DFT results

An O atom (bonded to 3 In; 2.63 Å from the defect) at an O vacancy holding one H (charge +1; as H on metal; the missing O was bonded to 4 In; nearest metals In at 2.2 Å, In at 2.2 Å, In at 2.5 Å, In at 3.1 Å and Zn at 3.4 Å) in amorphous In-Ga-Zn oxide (In:Ga:Zn = 10:1:1) was studied in DFT (r2SCAN) (remark: such values missed their lab check; a learned potential made the glass), where its ¹⁷O NMR quadrupolar coupling parameter C_Q equals 4.41 MHz and its EFG asymmetry parameter η equals 0.30. the gas-phase dissociation TeCl(OEt) → Te(OEt) + Cl was studied in B2GP-PLYP-D3(BJ)//ωB97X-D3(BJ) (remark: not checked against measurements), where its energy required to break the bond at T = 0 K equals 2.69 eV. An O atom (neighbours Ga at 1.89 Å (which has 4 O), Zn at 2.05 Å (3 O), In at 2.18 Å (6 O), Zn at 2.23 Å (4 O); 3.64 Å from the defect) at an O vacancy holding one H (charge +1; as H on metal; the missing O was bonded to 2 Ga and 1 Zn; nearest metals Ga at 1.8 Å, Zn at 2.0 Å, Ga at 2.8 Å, Zn at 3.2 Å and In at 3.3 Å) in amorphous form of InGaZnO$_{4}$ was studied in HSE06 ΔSCF on r2SCAN geometries (remark: not checked against measurements; a learned potential made the glass; without the cell's charged background, about 0.2 eV higher per unit of positive charge), where its oxygen 1s core-level binding energy minus its mean value in the film without defects equals 0.36 eV. Within DFT (r2SCAN), lanthanum on titanium's site in a stack of monoclinic HfO$_{2}$(010) sandwiched between TiN(001) electrodes (1.0 Å from the electrode's outer plane at interface 1, at a site bonded to 5 N + 1 O, 9.4×10¹³ per cm²) (remark: one site in one model; includes a wider rearrangement of the stack; only its sign was checked against measurements) is found to have a ΔΦ$_{e}$, positive for increasing effective work function of -0.12 eV. Within r2SCAN+rVV10//rev-vdW-DF2, the I-transfer step from adsorbed SiHI to the Cu(111) surface, SiHI* → SiH* + I* (remark: not checked against measurements) is found to have a ΔE$_{rxn}$ (species adsorbed separately) of -0.59 eV. polar orthorhombic (Pca21) Hf0.5Zr0.5O2 with Yb on 6.25% of the cation sites and compensating vacancies on 1.56% of the O sites (stress-free, one quasi-random Hf15Zr15Yb2O63 cell, uniform polarization reversal with oxygen crossing the cation planes, through Pbcm) was studied in DFT (r2SCAN) (remark: not checked against measurements), where its polarization switching barrier equals 161.4 meV per formula unit, its energy difference between the reversed and initial states at fixed dopant positions equals 3.3 meV per formula unit and its P$_{s}$ along c (ΔP/2) equals 67.6 μC cm⁻². Within r2SCAN+rVV10, a free-standing (101) film of 6 cation layers cut from rutile (P42/mnm) GeO2 (2×1 cell, with 1 NH3 taken up on each face per 46 Å² cell) (remark: the same calculation in HSE06 missed its lab check; sensitive to the arrangement of H; the k-mesh can miss a band edge) is found to have a bulk-referenced ionization potential (average of the two surfaces) of 6.08 eV. Within transition-state theory on HSE06-D3(BJ)//r2SCAN+rVV10, H2O adsorbed on a full inhibitor layer of ethanol (bound by EtOH + OH* → C2H5O* + H2O; 5.4 per nm²) on amorphous Al2O3 with 7.2 OH per nm² (1.11 nm² cell, gas at 10 Pa) (remark: r2SCAN+rVV10 missed its lab check on layers' densities and losses; one patch of a glass that a learned potential made; the reference surface relaxed to a lower form; the slab has a lower form) is found to have a log10 θ$_{eq}$ of the intact molecule at 250 °C, neglecting reactions of -5.3. polar orthorhombic (Pca21) HfO2 with La on 6.25% of the cation sites, Gd on 6.25% of the cation sites and compensating vacancies on 3.12% of the O sites (stress-free, one quasi-random Hf28La2Gd2O62 cell, uniform polarization reversal through the tetragonal structure) was studied in DFT (LDA) (remark: not checked against measurements; includes an atom's hop to another site), where its polarization switching barrier equals 17.7 meV per formula unit, its energy difference between the reversed and initial states at fixed dopant positions equals 1.2 meV per formula unit and its P$_{s}$ along c (ΔP/2) equals 37.2 μC cm⁻². Within PBEsol ΔSCF on r2SCAN+rVV10 geometries, a Cl atom (in Cl3Si; bonded to Si; one of 3 alike) of the adsorbed product of the step Si-H* + SiCl4 → Si-SiCl3* + HCl on Si(100)-(2×1) with two H atoms per dimer, one at each end (coverage 0.85 per nm²) (remark: its lab check passed, but had no case like this; the product may have lower forms) is found to have a BE(Cl 2p3/2) relative to E$_{vac}$ of the surface prior to adsorption (single-line experimental calibration) of 204.42 eV. the reaction HCOOH* → HCO* + OH* on Mo(110) precovered with 1.7 PhEt per nm² (1.75 nm² cell, PhEt: ethylbenzene) was studied in r2SCAN+rVV10//rev-vdW-DF2 (remark: not checked against measurements; the search may have missed a lower arrangement of the layer), where its ΔE$_{rxn}$ (species adsorbed separately) equals -1.45 eV. A surface Ni atom (bonded to 4 Si, and to Br of the adsorbate; 0.2 Å above the adsorbate-free surface's top heavy atom) beside reacted SiBr4 (split into Br3Si (on Ni and Si) and Br (on Si)) on bare NiSi(010), in the setting Pnma, whose b is the shortest axis (coverage 0.89 per nm²) was studied in r2SCAN+rVV10 (remark: the thin slab distorts; the surface is metastable, as it has a lower form; other products may be lower), where its minimum bond distance r$_{min}$(Ni–Si) equals 2.22 Å, its longest Ni–Si bond length equals 2.34 Å and its bond length between surface Ni and adsorbate Br equals 2.53 Å. A Hf atom (in C4H13HfN2; bonded to H and 2 N, and to 2 O of the surface) of the adsorbed product of the step O-Hf(NMe2)3* → O-HfH(NMe2)2* + MeN=CH2 (earlier: Hf(NMe2)4 binds at O-H and loses NMe2 as HNMe2) on hydroxylated ($\bar{1}$11) face of monoclinic-phase HfO$_{2}$ bearing 2.3 terminal and 2.3 bridging OH groups per square nanometer (coverage 0.76 per nm²) was studied in r2SCAN ΔSCF on r2SCAN+rVV10 geometries (remark: its lab check passed, but had no case like this; its calibration, in a metal, may not carry over; the product may have lower forms; less sure for a transition metal in a compound), where its BE(Hf 4f7/2) relative to E$_{vac}$ of the surface prior to adsorption (single-line experimental calibration) equals 20.57 eV. Within r2SCAN+rVV10, Ga-doped tetragonal (P42/nmc) ZrO$_{2}$ with Ga on 12.5% of cation sites and compensating vacancies on 3.12% of O sites (clamped to the polar phase's (001) plane at -2% biaxial strain, in its own lowest orientation, one quasi-random Zr28Ga4O62 cell) (remark: not checked against measurements; the tetragonal cell is distorted, and is tetragonal only on average) is found to have a smallest of the three pseudocubic lattice parameters of 4.942 Å, an intermediate pseudocubic lattice parameter of 5.157 Å and a longest pseudocubic lattice parameter of 5.171 Å. Within PBE0-D3(BJ)//ωB97X-D3(BJ), gaseous ZrCp(OH)3 (name: (cyclopentadienyl)trihydroxozirconium) (remark: not checked against measurements) is found to have an IP_vert of 8.95 eV and an adiabatic ionization energy of 8.15 eV. SiCl$_{2}$I$_{2}$ adsorbed on tetragonal MoSi$_{2}$(110) with mixed Mo/Si termination was studied in detailed balance with unit sticking on optB88-vdW//rev-vdW-DF2 (remark: the same calculation in rev-vdW-DF2 missed its lab check on binding energies), where its common logarithm of the desorption rate coefficient k$_{des}$ in s⁻¹ at 200 °C equals -11.7, its common logarithm of the desorption rate coefficient k$_{des}$ in s⁻¹ at 300 °C equals -6.7 and its common logarithm of the desorption rate coefficient k$_{des}$ in s⁻¹ at 400 °C equals -3.2. Within hybrid DFT (HSE06), B on Si's site next to B on Si's site in β-Si3N4 (space group P63/m) (charge -1, spin 1/2, about Cs symmetry, nucleus: B with 4 N at 1.59 to 1.71 Å, part of the defect, 1.71 Å from the atom with the most spin) is found to have an e²qQ/h for ¹¹B of 0.63 MHz, an EFG asymmetry parameter η of 0.57, an atomic spin population (Voronoi partitioning) of -0.011 electrons, a site-projected net spin of s character (PAW sphere) of -0.004 electrons and a net p-electron spin within the atom's projector augmented-wave sphere of -0.014 electrons. Within LAK + defect scattering theory, off-center C_Al in copper dialuminide (space group I4/mcm, No. 140) (remark: not checked against measurements) is found to have a Δρ$_{0}$,avg/c in the dilute limit of 11.3 μΩ cm per at.%. the gas-phase dissociation Hf(MeCp)2 → Hf(MeCp) + MeCp was studied in ωB97M-V//ωB97X-D3(BJ) (remark: not checked against measurements; a ground state's spin is unsure), where its energy required to break the bond at T = 0 K equals 4.45 eV. Within PBEsol ΔSCF on r2SCAN+rVV10 geometries, a surface O atom (bonded to Si, and to Si of the adsorbate; 0.1 Å above the adsorbate-free surface's top heavy atom) beside the adsorbed product of the step O-SiH2(NEt2)* + N2O → O-SiH(NEt2)(OH)* + N2 (earlier: SiH2(NEt2)2 binds at O-H and loses NEt2 as HNEt2) on OH-terminated α-cristobalite SiO$_{2}$(101) bearing 4.9 single Si–OH groups per square nanometer (coverage 0.61 per nm²) (remark: its lab check passed, but had no case like this; the product may have lower forms) is found to have a BE(O 1s) relative to E$_{vac}$ of the surface prior to adsorption (single-line experimental calibration) of 537.87 eV and an O 1s core-level shift with respect to the substrate line of -0.08 eV. Within PBE0-D3(BJ)/SMD//B3LYP-D4 with 12 explicit outer waters, the reaction [In(CH$_{3}$N$_{5}$)(OH)(H$_{2}$O)$_{4}$]²⁺ + CH$_{2}$N$_{5}$⁻ ⇌ [In(CH$_{2}$N$_{5}$)(CH$_{3}$N$_{5}$)(OH)(H$_{2}$O)$_{3}$]⁺ + H$_{2}$O in aqueous solution (ligand, in any protonation state: 5-aminotetrazolate) (remark: the same calculation in ωB97M-V/SMD missed its lab check; the method's mean absolute error on like measurements is 2.2 log units) is found to have a log stability constant (log₁₀ K) at 25 °C of 2.9. Within rev-vdW-DF2, diffusion of the Co vacancy in bulk CoSi2 (remark: the same calculation in r2SCAN missed its lab check) is found to have a migration barrier E$_{m}$ of 2.40 eV. Within RPBE//rev-vdW-DF2, the reaction Ni(iPr-amd)2* → Ni(iPr-amd)* + iPr-amd* on Al/Ni-terminated NiAl(110) precovered with 0.6 iPr-amd per nm² (1.64 nm² cell, iPr-amd: N,N'-diisopropylacetamidinate) (remark: the barrier may be far too high, as the top wasn't joined to the reactant; no saddle, as the path falls straight to the products; the reactant is unbound in this method, so this means little) is found to have a maximum energy along the proposed reaction path, relative to the adsorbed reactant of 2.32 eV. B:AlN (layered hexagonal, held planar, 25 cat.% B, full dopant columns along [0001]) (stress-free, Al36B12N48 cell) was studied in r2SCAN+rVV10, where its average QTAIM atomic charge of Al equals 2.52 e, its average QTAIM atomic charge of B equals 2.22 e and its average QTAIM atomic charge of N equals -2.44 e.